Simulation summary

| crystal | space group | system | method | remark | result |
|---|---|---|---|---|---|
| reaction TaCp(NH)(CO)* → TaCpN(CO)* + H* on N-terminated ε-TaN(10-11) | - | - | RPBE//rev-vdW-DF2 | this method puts whole depositions too far uphill | ΔE_rxn (species adsorbed separately) -0.32 eV |
| TaI3 adspecies on the Si termination of TaSi2(10-12) | - | - | rev-vdW-DF2 | this method missed its lab check; the surface itself rearranges | surface binding energy of the adsorbate, Eb (negative if bound) -5.16 eV; energy of formation from Ta(s), HI(g) and H2(g) -4.74 eV |
| AlCu2Sc | Fm-3m | - | RPBE + Boltzmann transport with electron-phonon scattering | the same calculation in r2SCAN missed its lab check on Hall coefficients for a constant mean free path | ordinary low-field Hall coefficient RH at 295 K (negative for electrons) 0.388 ×10⁻¹⁰ m³/C; Hall mobility limited by electron-phonon scattering at T = 295 K 2.6 cm²/Vs |
| (Sr, Mo)-codoped t-ZrO2 (P42/nmc) with dopants on 3.12% and 3.12% of cation sites, respectively | - | stress-free, one quasi-random Zr30SrMoO64 cell | r2SCAN+rVV10 | - | unit-cell volume per cation site 33.96 Å^3 |